Calculated properties

Sn2Ge2SeS2Te [Pm], ordered, space group Pm, 22% unlike pairs by GGA-PBE (remark: doubtful: it includes the strain energy of another functional's geometry) => E_rel (reference: Pm ordering, 67% unlike pairs) 0.911 meV per atom